With PBE, we obtain for Ba2CaHf3O9 [Amm2] (+1.2% axial strain in the [100] direction) an E_strained − E_unstrained of 1.648 meV per atom and a uniaxial normal stress (compression negative) of 3.166 GPa. Calculations on IrAgCuAl9 [P4mm] (+2.25% (001) biaxial strain) with MACE-MPA-0 (machine-learned potential) yield an E_strained − E_unstrained of 6.341 meV per atom and an average in-plane normal stress (+ tensile, − compressive) of 2.829 GPa. Calculations on nickel chromite [Fd-3m] (-1.5% axial strain in the [001] direction) with rigid-ion Morse (force field) yield an E_strained − E_unstrained of 1.047 meV per atom and a uniaxial normal stress (compression negative) of -2.061 GPa. Calculations on In2SeS [R3m] (+1.5% axial strain in the [0001] direction) with PET-OMat-S+D3(BJ) (machine-learned potential) yield an E_strained − E_unstrained of 0.524 meV per atom and a uniaxial normal stress (compression negative) of 0.364 GPa.